Simulation summary

TiAlN2 in I41/amd, He trapped at a vacancy of N, He next to 2 Ti and 1 Al and 3 N by r2SCAN meta-GGA → energy quantum of the softest of the three localised helium vibrations with the host held fixed 65 meV, second-lowest of the three local vibrational mode energies of He (host atoms fixed) 78 meV, ħω_max of the three He modes (fixed host) 105 meV